- scandium aluminum arsenide ScAlAs2 (P3m1): DFT-LDA lowest Γ-point phonon frequency excluding acoustic modes (imaginary reported as negative) 48.37 cm⁻¹
- α-Zr (P63/mmc), +3% biaxial strain in the (10-10) plane, other dimensions held: EAM (force field) lowest Γ-point phonon frequency excluding acoustic modes (imaginary reported as negative) 93.44 cm⁻¹
- C15 NaPt2 (Fd-3m): r2SCAN meta-GGA lowest Γ-point phonon frequency excluding acoustic modes (imaginary reported as negative) 76.36 cm⁻¹
- BiSbSe2Te (R3m), biaxially strained by +1.2% in the (0001) plane: PET-OMAD-S+D3(BJ) (machine-learned potential) lowest Γ-point phonon frequency excluding acoustic modes (imaginary reported as negative) 53.94 cm⁻¹
- MgZn3O4 (P3m1), +1.2% biaxial strain in the (11-20) plane: PET-OMat-S (machine-learned potential) lowest Γ-point phonon frequency excluding acoustic modes (imaginary reported as negative) 73.68 cm⁻¹
- SiSn (Pmma), -1% uniaxial strain along [010]: MACE-MPA-0 (machine-learned potential) lowest Γ-point phonon frequency excluding acoustic modes (imaginary reported as negative) 67.97 cm⁻¹
- ordered In0.5Ga0.5Se0.5Te0.5 (R3m), biaxially strained by +3% in the (0001) plane: PET-OMAD-S+D3(BJ) (machine-learned potential) lowest Γ-point phonon frequency excluding acoustic modes (imaginary reported as negative) 39.75 cm⁻¹
- half-Heusler YPdBi (F-43m): r2SCAN meta-GGA lowest Γ-point phonon frequency excluding acoustic modes (imaginary reported as negative) 128.4 cm⁻¹
- Sn2GeC (P-4m2): vdW-DF2 lowest Γ-point phonon frequency excluding acoustic modes (imaginary reported as negative) 68.34 cm⁻¹
- ordered Cd0.2Mg0.8S0.8Te0.2 (R3m): MACE-MPA-0 (machine-learned potential) lowest Γ-point phonon frequency excluding acoustic modes (imaginary reported as negative) 27.81 cm⁻¹
- indium telluride InTe (P63/mmc), in the unit cell of InSe: r2SCAN+D3(BJ) lowest Γ-point phonon frequency excluding acoustic modes (imaginary reported as negative) 25.23 cm⁻¹
- PF4Br (P4/nmm): PET-MAD-S 1.6 (machine-learned potential) lowest Γ-point phonon frequency excluding acoustic modes (imaginary reported as negative) 37.74 cm⁻¹
- ordered PbS0.25Se0.25Te0.5 (Pmm2): GFN1-xTB (tight binding) lowest Γ-point phonon frequency excluding acoustic modes (imaginary reported as negative) -156.1 cm⁻¹
- Sn2Pb3CGe4 (R3m): PET-MAD-S 1.6 (machine-learned potential) lowest Γ-point phonon frequency excluding acoustic modes (imaginary reported as negative) 25.12 cm⁻¹
- BiSbO4 (P21/c): SevenNet-0 (machine-learned potential) lowest Γ-point phonon frequency excluding acoustic modes (imaginary reported as negative) 38.72 cm⁻¹
- sodium strontium tantalum sulfide NaSr2TaS6 (Fm-3m): SevenNet-l3i5 (machine-learned potential) lowest Γ-point phonon frequency excluding acoustic modes (imaginary reported as negative) -117.0 cm⁻¹
- CsKHCl (P4mm), under uniaxial strain of +1.2% in the [001] direction: DFT (PBEsol) lowest Γ-point phonon frequency excluding acoustic modes (imaginary reported as negative) 41.11 cm⁻¹, orientationally averaged electronic relative permittivity εr,∞ 2.625, orientationally averaged refractive index in the long-wavelength limit 1.620, Δn (ne − no) -0.045
- zirconium vanadium niobium nitride ZrV2Nb2N5 (Imm2): MACE-MPA-0 (machine-learned potential) lowest Γ-point phonon frequency excluding acoustic modes (imaginary reported as negative) -146.6 cm⁻¹
- Nb-W-Co compound NbWCo4 (P-6m2): PET-OMat-S (machine-learned potential) lowest Γ-point phonon frequency excluding acoustic modes (imaginary reported as negative) 33.45 cm⁻¹
- rutile NiF2, biaxially strained by +0.8% in the (001) plane: DFT (PBEsol) lowest Γ-point phonon frequency excluding acoustic modes (imaginary reported as negative) 76.16 cm⁻¹
- indium bromide InBr (Cmcm), under uniaxial strain of -1% in the [100] direction: rev-vdW-DF2 lowest Γ-point phonon frequency excluding acoustic modes (imaginary reported as negative) 24.01 cm⁻¹
- SiC (Imm2): DFT (PBE) lowest Γ-point phonon frequency excluding acoustic modes (imaginary reported as negative) 194.7 cm⁻¹
- tin lead silicide Sn2PbSi5 (P-42m): DFT (PBEsol) lowest Γ-point phonon frequency excluding acoustic modes (imaginary reported as negative) 51.11 cm⁻¹
- BN (P-6m2), +3% (0001) biaxial strain, out-of-plane dimension fixed: DFT-LDA lowest Γ-point phonon frequency excluding acoustic modes (imaginary reported as negative) 45.51 cm⁻¹